Calculated properties

compound & symmetry & case & functional & remark & result \\
\hline
In$_5$PAs$_2$Sb$_2$ & Imm2, No. 44 & (100) surface, 6.6 Å thin film & r²SCAN & - & surface energy 0.55 J m⁻² \\
Rb$_2$LiRhH$_6$ & P$\bar{3}$m1, No. 164 & V$_{Rh}$[0] defect, 60-site supercell & GGA-PBEsol & - & total magnetic moment per cell 3 Bohr magnetons; largest atomic spin magnetic moment 0.297 Bohr magnetons \\
RbMg$_4$Sb$_3$ & R$\bar{3}$m, No. 166 & Bi$_{Mg}$ defect (4-fold site), substituted fraction x = 1/16 & LAK & doubtful: it includes the strain energy of another functional's geometry & substitution energy E$_{sub}$ 2.11 eV \\
CaAg$_6$Ga$_4$ & P$\bar{6}$m2, No. 187 & Cd$_{Ga}$ defect (9-fold site), substituted fraction x = 1/12 & r²SCAN & - & mean density of states in a window of roughly ±0.4 eV centred on E$_F$ 0.345 states/eV per atom \\
ZrMoSi$_4$C$_6$ & Pmm2, No. 25 & Sc$_{Zr}$ defect, substituted fraction x = 1/4 & r²SCAN & - & mean density of states in a window of roughly ±0.4 eV centred on E$_F$ 0.194 states/eV per atom \\
ZrCoGe & Pnma, No. 62 & (001) surface, 14.3 Å thin film & r²SCAN & - & mean density of states in a window of roughly ±0.2 eV centred on E$_F$ 0.809 states/eV per atom \\
Y$_4$PdZn$_2$Al & R$\bar{3}$m, No. 166 & (10$\bar{1}$0) surface, 7.2 Å thin film & LDA & doubtful: it includes the strain energy of another functional's geometry & surface energy 1.55 J m⁻² \\
Ca$_2$NI & P6$_3$/mmc, No. 194 & V$_{Ca}$[0] defect, 32-site supercell & GGA-PBEsol & doubtful: the moment doesn't fit the electron count, so bands are partly filled on this k-mesh & total magnetic moment per cell 1.674 Bohr magnetons; largest atomic spin magnetic moment 0.460 Bohr magnetons \\
Ag$_4$CuAl$_3$ & P2/m, No. 10 & (110) surface, 12.3 Å thin film & N12 & - & WF 4.25 eV \\
YAgS$_2$ & P3m1, No. 156 & Cd$_{Ag}$ defect, substituted fraction x = 1/9 & HSE & doubtful: it includes the strain energy of another functional's geometry & substitution energy E$_{sub}$ 1.25 eV \\
ST12 Ge & - & (100) surface, d$_{slab}$ = 8.9 Å, hydrogen termination & rMS-RPBEl & - & electron affinity 3.67 eV \\
PdSbF$_6$ & Fm$\bar{3}$m, No. 225 & (001) surface, 4.2 Å thin film & GGA-PBEsol & - & WF 6.74 eV \\
MgIn2Ga2 & P4/mbm & - & GGA-PBEsol & - & K$_0$ 49 GPa \\
CaAuZn$_3$ & C2/c, No. 15 & - & r²SCAN & - & mean density of states in a window of roughly ±0.4 eV centred on E$_F$ 0.418 states/eV per atom \\
Cr$_3$Se$_4$ & P$\bar{1}$, No. 2 & vanadium replacing Cr (site 1 of 2), substituted fraction x = 1/12 & r²SCAN & - & mean density of states in a window of roughly ±0.4 eV centred on E$_F$ 0.264 states/eV per atom; spin polarisation near the Fermi level 13.28 %; total magnetic moment per cell 0.982 Bohr magnetons; largest atomic spin magnetic moment 3.336 Bohr magnetons \\
CoAsO4 & C2/m & - & rVV10 & - & modulus of rigidity (Hill average) 52.88 GPa; Hill-averaged Young's modulus 129.9 GPa; Hill-averaged Poisson ratio 0.228 \\
VRh$_2$Pt & Ama2, No. 40 & (100) surface, 8.6 Å thin film & PET-OMat-S (machine-learned potential) & - & surface energy 2.00 J m⁻² \\
Mg$_4$In$_3$ & P6$_3$/m, No. 176 & - & HSE & - & mean density of states in a window of roughly ±0.4 eV centred on E$_F$ 0.355 states/eV per atom \\
V$_5$P$_3$ & P6$_3$/mcm, No. 193 & - & r2SCAN-L & - & mean density of states in a window of roughly ±0.4 eV centred on E$_F$ 0.882 states/eV per atom \\
Sr$_2$InGa$_3$O$_8$ & R$\bar{3}$m, No. 166 & - & GGA-PBEsol & - & static relative permittivity 12.5 \\
Ti4Nb3Pd & Pmmm & neutral Pd vacancy, 32-atom cell, from the pure elements & HSE & doubtful: it includes the strain energy of another functional's geometry & ΔE$_f$ 3.35 eV \\
Co$_2$Cu$_5$ & C2/m, No. 12 & (001) surface, 7.6 Å thin film & PET-OMat-S (machine-learned potential) & - & surface energy 2.60 J m⁻² \\
InGaSeS & Ima2 & - & LDA & doubtful: it includes the strain energy of another functional's geometry & mixing energy relative to InGaSe$_2$ and InGaS$_2$ in the I4/mcm structure 3.287 meV atom⁻¹ \\
Mn$_3$Pt$_{12}$Ga & P4/mmm, No. 123 & - & HSEsol & - & largest atomic spin magnetic moment 4.340 Bohr magnetons \\
CaZrNi$_2$Sb$_2$ & R3m, No. 160 & (11$\bar{2}$0) surface, 6.5 Å thin film & LDA & doubtful: it includes the strain energy of another functional's geometry & surface energy 1.53 J m⁻² \\
TaWS$_2$Se$_2$ & R3m, No. 160 & Te$_{Se}$ defect (next to 3 W), substituted fraction x = 1/8 & LDA & doubtful: the average over energy may be far from the value at the Fermi level itself, and can even change the other way & mean density of states in a window of roughly ±0.4 eV centred on E$_F$ 0.365 states/eV per atom \\
Ba$_2$Mg$_2$Ga & P$\bar{1}$, No. 2 & - & HISS & - & mean density of states in a window of roughly ±0.4 eV centred on E$_F$ 0.526 states/eV per atom \\
CaB$_2$N$_4$H$_{16}$ & C2/m, No. 12 & - & DSH & - & computed maximum bandgap in the neighbourhood of the Fermi energy 9.419 eV; computed electronic gap between occupied and empty levels 9.419 eV \\
Hf2PSe2 & R-3m & - & r²SCAN & - & mean density of states in a window of roughly ±0.4 eV centred on E$_F$ 0.278 states/eV per atom \\
Co$_2$Pt$_2$NiAl & - & (010)-oriented film, roughly 7 angstroms thick, using the ordered phase's crystallographic axes & HSE & doubtful & WF 4.56 eV \\
Ga$_4$N$_2$PAs & Cm, No. 8 & - & r²SCAN & - & mean density of states in a window of roughly ±0.2 eV centred on E$_F$ 0.086 states/eV per atom \\
KRuPb$_2$O$_6$ & P2$_1$/c, No. 14 & (010) surface, 6.3 Å thin film & PBEsol+DMFT & - & highest long-lived on-site d-electron moment in the paramagnetic (PM) phase 0.478 Bohr magnetons; largest instantaneous d-shell magnetic moment 1.697 Bohr magnetons; mass enhancement factor 1.537 \\